First-principles data

Q: What does PBEsol give for Hf₂Zr₂SiC₂ in Cmcm?
A: The bulk modulus is 179 GPa.

Task: estimate the r2SCAN result for neutral nickel on the scandium site (Ni_Sc) in intermetallic ScPtPdNi in Pmmm (32-atom supercell).
Answer: DOS near EF (about ±0.4 eV) 0.632 states/eV per atom, spin polarization near the Fermi level -54.78 %, net spin magnetisation per cell 6.875 Bohr magnetons and maximum local spin moment 1.195 Bohr magnetons

Task: estimate the r2SCAN result for a substitutional boron impurity at the carbon site (B_C) (site 1 of 3) in zirconium titanium carbide (ZrTi₅C₆) in P3̄m1 (1-in-24 replacement).
Answer: a 3.117 Å, c lattice constant 15.23 Å, average bond length at the dopant site (6 nearest neighbors) 2.276 Å and relative change in mean atomic volume 0.446 %

Task: estimate the PBEsol result for a substitutional gold impurity at the platinum site (Au_Pt) in intermetallic Mg₂PtPd in Cmmm (1-in-8 replacement).
Answer: substitution energy 0.60 eV

Q: What does r2SCAN give for silver cadmium gallium telluride (AgCdGaTe₃) in Cm?
A: The a is 14.90 Å, the lattice parameter b is 4.462 Å and the c lattice constant is 6.462 Å.

Q: What does PBEsol give for a (100)-oriented surface of uranium iridium silicide (UIrSi₃) in I4mm (6.2-Å-thick slab)?
A: The average nearest-neighbour interatomic distance is 2.455 Å, the slab thickness d between the centres of the outermost atoms is 4.366 Å and the minimum interatomic distance is 2.261 Å.

Task: estimate the HSE06 result for Sb substituting for As (site 4 of 4) in Al7P3As4 in P1 (1 in 8).
Answer: substitution energy 1.04 eV

Q: What does SG4 give for the intermetallic Sc₃Ir₂Zn(110) surface in P4/mmm (6.7-Å-thick slab) (remark: doubtful)?
A: The DOS near EF (about ±0.2 eV) is 0.727 states/eV per atom.

Task: estimate the HSE06 result for calcium magnesium copper silicide (Ca₂MgCu₄Si₃) in C222.
Answer: DOS near EF (about ±0.4 eV) 0.320 states/eV per atom

Q: What does SevenNet-l3i5 (machine-learned potential) give for Au substituting for Cu in Pt2CuAl in P4/mmm (1 in 8)?
A: The substitution energy is 0.65 eV.

Task: estimate the r2SCAN+SOC result for a neutral vacancy on the lanthanum sublattice (V_La) (next to 2 Ge, 1 P and 3 Te) in La₆GeP₂Te₃ in P1̄ (36-atom supercell, elemental reference states) (remark: doubtful: it includes the strain energy of another functional's geometry).
Answer: ΔEf 4.13 eV

Task: estimate the r2SCAN result for intermetallic Mg₃IrCu₂ in P3̄m1.
Answer: a 4.386 Å, c lattice constant 10.77 Å, theoretical density 7.261 g/cm³, average nearest-neighbour interatomic distance 2.655 Å and minimum interatomic distance 2.624 Å